Simulation summary

| Compound | Space group | Functional | Computed band gap [eV] | experimental value |
|---|---|---|---|---|
| Ga27GeAs26 | F-43m | r²SCAN | 0.0 | - |
| Ba2AgO2Cl | R-3m | HSE | 4.0 | - |
| Sr2CuO2I | R-3m | r²SCAN+rVV10 | 2.7 | - |
| Na7LiLu8S16 | R-3m | HSE | 3.3 | - |
| zinc-blende ZnS | F-43m | HSE | 3.4 | band gap 3.6 eV (β, 0 K) |
| FeSi31 | I-43m | HSE | 1.1 | - |
| BaGaGeH | P3m1 | HSE | 0.9 | - |